{"formula": "low-density amorphous InGaZnO4 (5.24 g/cm³)", "case": "Zn atom (with a share of the trapped electrons; neighbours O at 1.89 and 1.95 Å; nearest metal Zn at 2.56 Å; 1.77 Å from the defect) at an O vacancy holding one H (charge -1; as H on metal; the missing O was bonded to 1 In and 2 Zn; nearest metals In at 1.7 Å, Zn at 1.8 Å, Zn at 1.9 Å, Zn at 2.5 Å and Zn at 3.2 Å)", "xc": "r2SCAN ΔSCF", "remark": "not checked against measurements; a learned potential made the glass; metals trap two of the electrons, and in HSE06 such forms are almost never as stable as charge +1; without the cell's charged background, about 0.2 eV higher per unit of positive charge", "zinc 2p core-level binding energy minus its mean value in the film without defects [eV]": 0.15}
{"formula": "amorphous HfO2 on amorphous In3GaZn2O8", "case": "Zn atom (bonded to 3 O at 1.98 to 2.13 Å and 1 Ga at 2.48 Å; 3.0 Å from the defect's centre; 1.3 Å into the amorphous In3GaZn2O8 from the interface) at an O vacancy with added H (charge +1; 0.4 Å into the amorphous HfO2 from the interface) in a stack", "xc": "PBEsol ΔSCF on HSE06 geometries", "remark": "atoms' shifts narrowly missed their lab check; one small model of the interface; atoms move off their sites; the passivant doesn't stay bonded at the defect", "EB(Zn 2p, with defect) − EB(Zn 2p, same atom without defect) [eV]": 0.38, "ΔEB^initial(Zn 2p) vs. the same atom without the defect [eV]": 0.83, "final-state (screening) contribution to the Zn 2p binding energy shift relative to the same atom in the defect-free structure [eV]": -0.45}
{"formula": "a-InGaZnO (In:Ga:Zn = 2:2:1)", "case": "Zn atom (neighbours O at 1.94, 1.97, 2.00 and 2.00 Å; nearest metal Ga at 3.05 Å; 2.59 Å from the defect) at interstitial H (charge +1; as a hydroxyl; nearest metals Zn at 2.4 Å, In at 2.4 Å, Zn at 2.6 Å, Ga at 2.7 Å and Zn at 2.9 Å)", "xc": "r2SCAN ΔSCF", "remark": "not checked against measurements; a learned potential made the glass; without the cell's charged background, about 0.2 eV higher per unit of positive charge", "zinc 2p core-level binding energy minus its mean value in the film without defects [eV]": 0.27}
{"formula": "a-In-Zn-O (cation ratio In:Zn = 1:5)", "case": "Zn atom (neighbours O at 2.03, 2.06, 2.14 and 2.16 Å; H at 1.64 Å; nearest metal Zn at 2.62 Å; 1.64 Å from the defect) at interstitial H (charge -1; as H on metal; nearest metals Zn at 1.6 Å, Zn at 1.7 Å, Zn at 2.7 Å, Zn at 2.7 Å and Zn at 2.8 Å)", "xc": "r2SCAN ΔSCF", "remark": "not checked against measurements; a learned potential made the glass; usually not the lowest form at this charge; without the cell's charged background, about 0.2 eV higher per unit of positive charge", "zinc 2p core-level binding energy minus its mean value in the film without defects [eV]": 0.19}
{"formula": "bilayer model 2 of a-SiO2 on top of a-InGaZnO4", "case": "Zn atom (bonded to 3 O at 1.86 to 1.91 Å; 0.9 Å into the amorphous InGaZnO4 from the interface) in a stack", "xc": "r2SCAN ΔSCF on HSE06 geometries", "remark": "atoms' shifts narrowly missed their lab check; one small model of the interface", "Zn 2p XPS peak shift towards higher binding energy from the average position inside the amorphous InGaZnO4 [eV]": 1.26}
{"formula": "amorphous In-Ga-Zn oxide (In:Ga:Zn = 1:3:6)", "case": "Zn atom (neighbours O at 1.95, 1.96 and 1.97 Å; H at 1.64 Å; nearest metal Zn at 2.77 Å; 1.64 Å from the defect) at interstitial H (charge -1; as H on metal; nearest metals Zn at 1.6 Å, Zn at 1.7 Å, Ga at 2.3 Å, Zn at 2.9 Å and Zn at 3.0 Å)", "xc": "HSE06 ΔSCF on r2SCAN geometries", "remark": "not checked against measurements; a learned potential made the glass; usually not the lowest form at this charge; without the cell's charged background, about 0.2 eV higher per unit of positive charge", "zinc 2p core-level binding energy minus its mean value in the film without defects [eV]": -0.23}
{"formula": "a-InGaZnO (In:Ga:Zn = 10:1:1)", "case": "Zn atom (with a share of the trapped electrons; neighbours O at 1.91 and 1.93 Å; nearest metal In at 2.57 Å; 4.62 Å from the defect) at interstitial H (charge -1; as a hydroxyl; nearest metals In at 2.6 Å, Ga at 2.6 Å, Ga at 2.8 Å, In at 2.8 Å and In at 3.1 Å)", "xc": "r2SCAN ΔSCF", "remark": "not checked against measurements; a learned potential made the glass; it may ionize in a larger cell; metals trap two of the electrons, and in HSE06 such forms are almost never as stable as charge +1; includes a lasting rearrangement of the glass; without the cell's charged background, about 0.2 eV higher per unit of positive charge", "zinc 2p core-level binding energy minus its mean value in the film without defects [eV]": 0.60}
{"formula": "ZnO (zinc oxide)", "case": "P_O center, charge -1, atom: Zn with 3 O at 2.00 Å and 1 P at 2.21 Å, 2.2 Å from the defect", "xc": "HSE06 ΔSCF on r2SCAN geometries", "remark": "such values missed their lab check, which had only other elements", "binding-energy shift of the Zn 2p photoemission peak from its position in the defect-free material [eV]": -0.73}
{"formula": "a-In-Zn-O (cation ratio In:Zn = 1:3)", "case": "Zn atom (neighbours O at 1.93, 1.96, 2.16 and 2.30 Å; H at 1.63 Å; nearest metal Zn at 2.55 Å; 1.63 Å from the defect) at interstitial H (charge -1; as H on metal; nearest metals Zn at 1.6 Å, Zn at 1.8 Å, Zn at 1.8 Å, Zn at 2.5 Å and Zn at 3.3 Å)", "xc": "HSE06 ΔSCF on r2SCAN geometries", "remark": "not checked against measurements; a learned potential made the glass; usually not the lowest form at this charge; without the cell's charged background, about 0.2 eV higher per unit of positive charge", "zinc 2p core-level binding energy minus its mean value in the film without defects [eV]": 0.01}
{"formula": "amorphous Ga-Zn oxide (Ga:Zn = 1:2)", "case": "metal atom (of those within 4 Å) whose 1s level changes most at an O vacancy (charge +2)", "xc": "r2SCAN ΔSCF", "remark": "not checked against measurements; a learned potential made the glass; without the cell's charged background, about 0.2 eV higher per unit of positive charge; some sites include a lasting rearrangement of the glass", "mean shift in Zn 2p core-electron binding energy (ΔCEBE) across 6 sites where the atom is zinc, measured from that element's average in the defect-free film [eV]": 0.59, "lowest Zn 2p binding energy shift among 6 Zn sites with respect to the Zn average in the defect-free film [eV]": 0.17, "ΔBE(Zn 2p) relative to the Zn mean in the defect-free film (max of 6 Zn sites) [eV]": 1.09}
{"formula": "a-InGaZnO (In:Ga:Zn = 2:1:3)", "case": "Zn atom (neighbours O at 1.96, 1.97, 1.97 and 1.98 Å; nearest metal Zn at 2.72 Å), defect-free, melt-quenched sample 1", "xc": "LAK ΔSCF on r2SCAN geometries", "remark": "not checked against measurements; a learned potential made the glass", "zinc 2p core-level binding energy minus its mean value in the film without defects [eV]": 0.12}
{"formula": "a-HfO2-coated a-InGaZn4O7", "case": "Zn atom (bonded to 4 O at 1.97 to 2.01 Å; 0.3 Å into the amorphous HfO2 from the interface) in a stack", "xc": "r2SCAN ΔSCF on HSE06 geometries", "remark": "atoms' shifts narrowly missed their lab check; one small model of the interface; includes this model's interface dipole", "Zn 2p XPS peak shift towards higher binding energy from the average position inside the amorphous InGaZn4O7 [eV]": -0.20}